## silicon, V_Si–Sn_Si, charge -1, spin 1/2, about C2h symmetry, nucleus: Si with 4 Si at 2.35 to 2.36 Å, 3.9 Å from the atom with the most spin, mean of 4 alike
r²SCAN on HSE06 geometries results
remark: sensitive to the k-mesh
net spin within the atom's Voronoi cell: 0.017 electrons